DFT results

Q: What does r²SCAN on r²SCAN+rVV10 geometries give for a surface In atom (bonded to 3 P, and to O of the adsorbate; 0.5 Å below the adsorbate-free surface's top heavy atom) beside intact adsorbed iPrOH on pristine InP(110) (coverage 0.68 per nm²)?
A: The ground-state Bader charge of In is 1.02 e and the final-state Bader charge of In, including the core-hole charge is 1.20 e.